Simulation summary

Task: estimate the HSE result for interstitial O near the interface of a-SiO2 on a-InGaZnO4 (interface model 2) (4.0 Å from interface 2 in the amorphous InGaZnO4 layer, with 2 In and 1 Zn nearest neighbors at charge +1 versus 2 In and 1 Zn at charge -2) (remark: one site in one model; the glass itself may hold the carrier; the defect moves or rebonds away from this site; not converged with the cell's size; this method missed its lab check).
Answer: Et − Ev (0/-2), a-InGaZnO4 1.87 eV, conduction band minimum of amorphous InGaZnO4 minus the (0/-2) charge transition level 0.76 eV, Et − Ev (0/-2), a-SiO2 2.60 eV and conduction band minimum of amorphous SiO2 minus the (0/-2) charge transition level 4.87 eV